formula	symmetry	system	theory	remark	result
ZnIr4Nb3	P4/mmm	-	PBEsol	-	elastic constant C33 364.0 GPa; elastic constant C44 141.0 GPa; Poisson's ratio (Hill average) 0.324; longitudinal speed of sound in a polycrystal 5.129 km/s; transverse speed of sound in a polycrystal 2.619 km/s; elastic Debye temperature 353.7 K
Mo7Ti	P4/mmm	neutral missing Mo atom (site 4 of 4), 32-atom host supercell, Ti-rich regime	PET-MAD-S 1.6 (machine-learned potential)	-	formation energy 2.81 eV
ZrTaIr2	P4/mmm	(110) surface, 10.5 Å film	HLE17	-	work function 4.38 eV
ordered Sn0.5Ge0.5Se0.5Te0.5(11-20)	R3m	8.4 Å thick film	PBEsol	-	electron affinity 4.11 eV
Sn3HfS2Se6	P2/m	Te incorporated on the S sublattice, 1 out of 4	r2SCAN+D3(BJ)	-	substitution energy 0.83 eV
ordered CuInTe0.5S1.5	C2	-	optPBE-vdW	-	formation energy -0.48 eV per atom
B19 TiPd	Pmma	-	HSE06	-	density of states within about 0.4 eV of the Fermi level 0.766 states/eV per atom
Ag4Pt3Cu2	Imm2	-	EAM (force field)	-	volume 14.8 Å³ per atom
corundum-type In2O3	R-3c	Ca substituting for In, 1 in 16	PBEsol	-	substitution energy -0.85 eV
AlGa3Ag	P63mc	neutral missing Ga atom (next to 3 Al and 9 Ga), 40-atom host supercell, chemical potentials taken from the elemental phases	TM	doubtful: it includes the strain energy of another functional's geometry	formation energy 0.79 eV
RhMnTiHf(110)	P4mm	8.7 Å thick film	r2SCAN+rVV10	doubtful	work function 4.25 eV
Au3Ag4In2	C2/m	-	r2SCAN	-	lattice constant a 9.611 Å; lattice constant b 4.149 Å; lattice constant c 8.878 Å; density 12.65 g/cm³; mean distance to the nearest neighbour 2.891 Å; β of the conventional cell 111.8 °
Cu2Ni3Ru	P3m1	-	HSE06	-	density of states within about 0.2 eV of the Fermi level 0.355 states/eV per atom; spin polarisation near the Fermi level -16.42 %; largest spin moment on one atom 1.036 μB
magnesium orthovanadate	R-3m	-	LDA	-	formation energy -2.99 eV per atom
DyAl3	-	(111) film, about 7 Å thick, with Sc for the outermost Dy	r2SCAN+SOC	-	density of states within about 0.2 eV of the Fermi level 0.767 states/eV per atom; largest spin moment on one atom 4.565 μB; largest orbital moment on one atom, in size 0.809 μB
C15 NbCo2	Fd-3m	Rh substituting for Co, 1 in 16	rMS-RPBEl	-	substitution energy -0.15 eV
Zr6C5(110)	C2/m	14.2 Å thick film	HSE06	doubtful: it includes the strain energy of another functional's geometry	surface energy 2.59 J/m²
3R-lithium titanium disulfide	-	Br incorporated on the S sublattice, doped with 12.5% bromine	PBEsol	-	density of states within about 0.4 eV of the Fermi level 0.529 states/eV per atom
NaBa3RuO6	R-3c	Fe substituting for Ru, 1 in 4	r2SCAN+rVV10	not the ground state	net spin moment of the cell 12 μB; largest spin moment on one atom 2.558 μB
MoTaS3Se	Cm	sheet, layer count 2	HISS	doubtful	work function 6.16 eV
radium oxide(110)	Fm-3m	22.1 Å thick film	HSE06	-	computed band gap 2.07 eV
Hf2NiCu3Ga2	P3m1	(11-20) surface, 8.2 Å film	HSEsol	doubtful: it includes the strain energy of another functional's geometry	surface energy 2.17 J/m²
ZnNaRbS2	C2/c	-	r2SCAN	-	computed band gap 2.96 eV
rubidium copper trichloride	I4/mmm	neutral missing Cl atom (6-fold site), supercell of 40 atoms	HSE12s	doubtful: the cells may be in different spin or electronic states, so their differences needn't come from the stated change	computed widest gap near the Fermi level 1.349 eV